Simulation summary

Calculations on the elementary step cyclo[C(CCH2)CHCHCHCH]* → cyclo[C(CCH)CHCHCHCH]* + H* on the Al/Ir-terminated IrAl(110) surface with rev-vdW-DF2 yield a breaking C-H bond distance at the TS of 1.54 Å, a magnitude of the TS imaginary frequency with the slab atoms held fixed of 892 1/cm, a net Bader charge on the adsorbate in the activated complex of -1.16 e and a ZPE difference between transition state and initial state of -0.14 eV.

With LAK ΔSCF on r²SCAN geometries, we obtain for an In atom (neighbours O at 2.06, 2.07, 2.13, 2.28 and 2.62 Å; nearest metal Zn at 3.10 Å; 2.89 Å from the defect) at interstitial H (charge +1; as a hydroxyl; nearest metals Zn at 2.4 Å, Zn at 2.5 Å, Zn at 2.7 Å, Ga at 2.9 Å and In at 2.9 Å) in amorphous 1:3:6 indium-gallium-zinc oxide (remark: not checked against measurements; a learned potential made the glass; without the cell's charged background, about 0.2 eV higher per unit of positive charge) an In 3d binding energy relative to the average for indium in the defect-free film of 0.70 eV.

With r²SCAN, we obtain for an O atom (bonded to 2 Ga and 1 Zn; 2.55 Å from the defect) at an O vacancy (charge +2; the missing O was bonded to 1 Ga and 2 Zn; nearest metals Zn at 2.3 Å, Ga at 2.3 Å, Ga at 3.0 Å, Zn at 3.2 Å and Ga at 3.8 Å) in low-density non-crystalline InGaZnO4 (mass density 5.53 g/cm³) (remark: not checked against measurements; a learned potential made the glass; includes a lasting rearrangement of the glass; without the cell's charged background, about 0.2 eV higher per unit of positive charge; with the core hole its sign may differ) an initial-state O 1s binding energy relative to the average for oxygen in the defect-free film of 0.06 eV and an initial-state O 1s core-level binding energy shift relative to the same atom in the defect-free structure of 0.07 eV.

Calculations on a defect pair of a vacancy on the Si sublattice and a Cl dopant on a C site in 4H-SiC (4H, charge state 0, S = 1/2, hexagonal C and quasi-cubic Si sites, approximately C1 symmetry) with DD-PBE0 on HSE06 geometries yield a total carbon spin population of 0.94 electrons, a total chlorine spin population of 0.01 electrons and a total silicon spin population of 0.05 electrons.